First-principles data

| Crystal | Symmetry | Functional | Heat of formation [eV/atom] |
|---|---|---|---|
| orthorhombic Al5Rh3 | Cmm2 | PET-MAD-S 1.6 (machine-learned potential) | -0.7 |